- triclinic CsH2N (P1, #1): PBEsol+SOC theoretical bandgap energy 1.8 eV
- Zn5Al2S8 (I-4m2): DFT-HSE06 theoretical bandgap energy 3.6 eV
- tetragonal Al2PtPd intermetallic (P4/mmm, #123), on the lattice of Mg2PtPd: DFT-r2SCAN theoretical bandgap energy 0.0 eV
- ZnZr3Ti2 (P4/mmm), on the lattice of MgZr3Ti2: DFT-PBEsol theoretical bandgap energy 0.0 eV